Simulation summary

1. TaNb$_{9}$ in P4/mmm: r2SCAN meta-GGA atomic volume 18.0 A^3/atom
2. YbMn$_{2}$Ga$_{2}$ in I4/mmm: DFT (PBEsol) (remark: not the ground state) atomic volume 16.7 A^3/atom